Task: estimate the DFT-PBE result for RuV3O8 in No. 65 (remark: doubtful).
Answer: near-Fermi-level density of states (DOS, window half-width ≈ 0.4 eV) 0.543 states/eV per atom, spin polarisation in the vicinity of the Fermi level 52.19 % and largest local spin magnetic moment μ_spin 0.643 μB

Q: What does DFT-PBEsol give for SnWO5 in No. 107 (P = 15 GPa)?
A: The unit-cell edge length a is 5.271 angstrom, the cell parameter along the c axis is 8.085 angstrom, the volumetric mass density is 5.657 g/cm^3, the mean nearest-neighbour (NN) spacing is 1.818 angstrom, the d_min(Sn–first shell) is 1.927 angstrom and the d_max from Sn to its first coordination shell is 1.942 angstrom.

Q: What does DFT-PBE give for SrHgAsBr in Pmm2 (remark: without LO-TO splitting)?
A: The highest-frequency Γ mode without LO–TO splitting is 213 cm^-1.

Task: estimate the DFT (r2SCAN) result for LaNbC2 in No. 123 (in the ScNbC2 lattice) (remark: without LO-TO splitting).
Answer: highest-frequency Γ mode without LO–TO splitting 710 cm^-1